DFT results

Within GGA-PBEsol, ZnTl₂SnP₄ in I4̄2m is found to have a bulk modulus K of 63 GPa.
Within HSE, ZrRuFeSi in F-43m is found to have a bulk modulus K of 228 GPa.